TiAl3Co4 (space group Im-3m) was studied in AM05, where its D(E) averaged from about 0.4 eV below to about 0.4 eV above E<sub>F</sub> equals 0.615 states/eV per atom.
WSO<sub>2</sub> (space group Cmmm, #65) was studied in HSE06, where its D(E) averaged from about 0.4 eV below to about 0.4 eV above E<sub>F</sub> equals 0.198 states/eV per atom.
BaSrCa2Ni4Si4 (space group I4mm) was studied in rSCAN, where its D(E) averaged from about 0.4 eV below to about 0.4 eV above E<sub>F</sub> equals 0.654 states/eV per atom.
Within LDA, NiBiTe (space group P3m1) is found to have a D(E) averaged from about 0.4 eV below to about 0.4 eV above E<sub>F</sub> of 0.483 states/eV per atom.
Within rVV10, Sn<sub>2</sub>S<sub>3</sub>Te (space group C2/m, #12) is found to have a D(E) averaged from about 0.4 eV below to about 0.4 eV above E<sub>F</sub> of 0.235 states/eV per atom and a highest Γ-point phonon frequency of the simulation cell of 284.1 cm^-1.
Within r²SCAN, CoCu<sub>5</sub> (space group C2/m, #12) is found to have a D(E) averaged from about 0.4 eV below to about 0.4 eV above E<sub>F</sub> of 0.384 states/eV per atom, a spin polarization near the Fermi level of -27.23 %, a highest Γ-point phonon frequency of the simulation cell of 265.6 cm^-1 and a largest single-site spin moment (m<sub>max</sub>) of 1.893 Bohr magnetons.
AuNiO<sub>2</sub> (space group R-3m, #166) was studied in HISS (remark: doubtful: the cell isn't fully relaxed), where its D(E) averaged from about 0.4 eV below to about 0.4 eV above E<sub>F</sub> equals 0.232 states/eV per atom, its spin polarization near the Fermi level equals 50.97 % and its largest single-site spin moment (m<sub>max</sub>) equals 1.461 Bohr magnetons.
manganese gallium nitride (Mn<sub>3</sub>GaN) (space group P4/mmm, #123) was studied in HSE12s (remark: not the ground state), where its D(E) averaged from about 0.4 eV below to about 0.4 eV above E<sub>F</sub> equals 0.314 states/eV per atom and its largest single-site spin moment (m<sub>max</sub>) equals 4.182 Bohr magnetons. Experiment gives Mn3GaN (cubic, Pm-3m) an ordered moment of 2.34 μB (for Mn, 4.2 K).
Within OFR2, Zr<sub>2</sub>TeS (space group Pmc2<sub>1</sub>, #26) is found to have a D(E) averaged from about 0.4 eV below to about 0.4 eV above E<sub>F</sub> of 0.447 states/eV per atom.
Within HSE06, MoRuAu (space group Fmm2, #42) is found to have a D(E) averaged from about 0.4 eV below to about 0.4 eV above E<sub>F</sub> of 0.612 states/eV per atom.
Sc<sub>3</sub>Ir<sub>3</sub>Rh<sub>3</sub>AlGa<sub>2</sub> (space group Imm2, #44) was studied in r2SCAN+SOC, where its D(E) averaged from about 0.4 eV below to about 0.4 eV above E<sub>F</sub> equals 0.218 states/eV per atom and its E<sub>mix</sub> (ref. ScIrRhGa and ScIrRhAl, both F-43m) equals -0.923 meV/atom.
W<sub>3</sub>S<sub>8</sub>O (space group Cmmm, #65) (at p = 4 GPa) was studied in GFN1-xTB (tight binding), where its D(E) averaged from about 0.4 eV below to about 0.4 eV above E<sub>F</sub> equals 0.435 states/eV per atom.
Within HSE06, MgRuAl (space group Pmmm, #47) is found to have a D(E) averaged from about 0.4 eV below to about 0.4 eV above E<sub>F</sub> of 0.252 states/eV per atom, a spin polarization near the Fermi level of 9.21 % and a largest single-site spin moment (m<sub>max</sub>) of 0.432 Bohr magnetons.
Within r²SCAN, Ca2RuRhN2 (space group Pmmm) is found to have a D(E) averaged from about 0.4 eV below to about 0.4 eV above E<sub>F</sub> of 0.461 states/eV per atom and a highest Γ-point phonon frequency of the simulation cell of 817.9 cm^-1.
Ba<sub>3</sub>NbSn<sub>2</sub>O<sub>9</sub> (space group P-3m1, #164) was studied in HISS, where its D(E) averaged from about 0.4 eV below to about 0.4 eV above E<sub>F</sub> equals 0.176 states/eV per atom.
Nb<sub>3</sub>V<sub>3</sub>Al<sub>2</sub> (space group I4mm, #107) was studied in HSE03, where its D(E) averaged from about 0.4 eV below to about 0.4 eV above E<sub>F</sub> equals 0.583 states/eV per atom, its highest Γ-point phonon frequency of the simulation cell equals 342.8 cm^-1 and its E<sub>mix</sub> (ref. V<sub>3</sub>Al and Nb<sub>3</sub>Al, both P4/mmm) equals 37.51 meV/atom.
CrTe2 (space group Pa-3) was studied in r²SCAN, where its D(E) averaged from about 0.4 eV below to about 0.4 eV above E<sub>F</sub> equals 0.674 states/eV per atom, its spin polarization near the Fermi level equals 6.17 %, its highest Γ-point phonon frequency of the simulation cell equals 208.0 cm^-1 and its largest single-site spin moment (m<sub>max</sub>) equals 3.458 Bohr magnetons.
Within r²SCAN, HfZr<sub>2</sub>Co<sub>3</sub>Ni<sub>3</sub>Ga<sub>3</sub> (space group Imm2, #44) is found to have a D(E) averaged from about 0.4 eV below to about 0.4 eV above E<sub>F</sub> of 0.263 states/eV per atom, a spin polarization near the Fermi level of 36.76 % and a largest single-site spin moment (m<sub>max</sub>) of 1.504 Bohr magnetons.
NbMoW<sub>2</sub> (space group P4/mmm, #123) was studied in PBEsol, where its D(E) averaged from about 0.4 eV below to about 0.4 eV above E<sub>F</sub> equals 0.439 states/eV per atom, its highest Γ-point phonon frequency of the simulation cell equals 274.1 cm^-1 and its E<sub>mix</sub> (ref. NbW<sub>3</sub> and NbMo<sub>3</sub>, both P4/mmm) equals 12.75 meV/atom.
Ca2Bi3 (space group C2/m) was studied in PBEsol, where its D(E) averaged from about 0.4 eV below to about 0.4 eV above E<sub>F</sub> equals 0.420 states/eV per atom.
Ca<sub>2</sub>Y<sub>4</sub>Pt<sub>5</sub>Au (space group I4/mmm, #139) was studied in revTPSS, where its D(E) averaged from about 0.4 eV below to about 0.4 eV above E<sub>F</sub> equals 0.524 states/eV per atom.
Within r2SCAN+D3(BJ)+SOC, Al<sub>4</sub>SbN<sub>3</sub> (space group Cm, #8) (remark: doubtful) is found to have a D(E) averaged from about 0.4 eV below to about 0.4 eV above E<sub>F</sub> of 0.214 states/eV per atom.
Within HSE06, Ir<sub>6</sub>Zn<sub>3</sub>AlGa<sub>2</sub> (space group Immm, #71) is found to have a D(E) averaged from about 0.4 eV below to about 0.4 eV above E<sub>F</sub> of 0.193 states/eV per atom and an E<sub>mix</sub> (ref. Ir<sub>2</sub>ZnGa and Ir<sub>2</sub>ZnAl, both Fm-3m) of -1.293 meV/atom.
Sc<sub>5</sub>FeS<sub>6</sub> (space group P-31m, #162) was studied in r²SCAN (remark: not the ground state), where its D(E) averaged from about 0.4 eV below to about 0.4 eV above E<sub>F</sub> equals 0.537 states/eV per atom, its spin polarization near the Fermi level equals -26.29 %, its polycrystalline shear modulus in the Voigt-Reuss-Hill approximation equals 58.54 GPa, its VRH Young's modulus equals 147.0 GPa, its stiffness matrix element C11 equals 153.5 GPa and its stiffness matrix element C12 equals 49.96 GPa.
Sc<sub>2</sub>MnFeAu<sub>8</sub> (space group I4/mmm, #139) was studied in optB86b-vdW+SOC, where its D(E) averaged from about 0.4 eV below to about 0.4 eV above E<sub>F</sub> equals 0.571 states/eV per atom, its largest single-site spin moment (m<sub>max</sub>) equals 3.866 Bohr magnetons and its largest single-atom μ<sub>orb</sub> (magnitude) equals 0.019 Bohr magnetons.
Within HSEsol, Sc<sub>9</sub>Hf<sub>2</sub>Zr (space group Immm, #71) (-2.25% strain along [010], no Poisson relaxation) is found to have a D(E) averaged from about 0.4 eV below to about 0.4 eV above E<sub>F</sub> of 1.169 states/eV per atom, an energy difference ΔE with respect to the unstrained lattice of 3.028 meV/atom and a σ (uniaxial, tension positive) of -1.945 GPa.
Ca<sub>2</sub>Ir<sub>2</sub>GaSi (space group P4mm, #99) was studied in HSE06, where its D(E) averaged from about 0.4 eV below to about 0.4 eV above E<sub>F</sub> equals 0.337 states/eV per atom.
Within HSEsol, Zr6Ga2FeN3 (space group C2/m) is found to have a D(E) averaged from about 0.4 eV below to about 0.4 eV above E<sub>F</sub> of 0.308 states/eV per atom, a spin polarization near the Fermi level of 10.92 % and a largest single-site spin moment (m<sub>max</sub>) of 2.974 Bohr magnetons.
Within HSE03, TiTa<sub>2</sub>Ge<sub>6</sub> (space group C222, #21) is found to have a D(E) averaged from about 0.4 eV below to about 0.4 eV above E<sub>F</sub> of 0.262 states/eV per atom.
ZrSc3Au4 (space group I4mm) was studied in rev-vdW-DF2, where its D(E) averaged from about 0.4 eV below to about 0.4 eV above E<sub>F</sub> equals 1.000 states/eV per atom.
Within r²SCAN, CaMgAu<sub>2</sub>Zn (space group F222, #22) is found to have a D(E) averaged from about 0.4 eV below to about 0.4 eV above E<sub>F</sub> of 0.401 states/eV per atom.
Within r²SCAN, Ca<sub>2</sub>TaO<sub>3</sub> (space group C2/m, #12) (at the lattice parameters of Ca<sub>2</sub>VO<sub>3</sub>) (remark: doubtful: a missing or small moment may come from starting with too little spin, or none) is found to have a D(E) averaged from about 0.4 eV below to about 0.4 eV above E<sub>F</sub> of 0.280 states/eV per atom.